Computed values

GGA-PBEsol run on trigonal Hg6SeS2Te3 (space group P31m, #157) finished: V/N = 30.4 Å³/atom
MACE-MPA-0 (machine-learned potential) run on tetragonal Ag-In compound AgIn3 (space group I4/mmm, #139) finished: V/N = 24.3 Å³/atom
PET-MAD-S 1.6 (machine-learned potential) run on Sc2In3GaN6 (space group Cm), -1.2% biaxial strain in the (001) plane finished: V/N = 11.5 Å³/atom
r²SCAN run on trigonal titanium tantalum niobium nitride TiTa2Nb3N6 (space group P3m1, #156), biaxial ε_∥ = +1.6%, (0001) plane finished: V/N = 11.0 Å³/atom